{"formula": "gaseous S2F10⁻", "case": "doublet, anion of: disulfur decafluoride", "xc": "ωB97X-D3(BJ)", "S-F bond length (min.) [Å]": 1.596, "r_max(S–F) [Å]": 1.657, "R_S–S [Å]": 2.682}